Task: estimate the GGA-PBEsol result for FeNaCs2F6 (#225) (-1.5% (001) biaxial strain).
Answer: net spin moment 0.50 μ_B/atom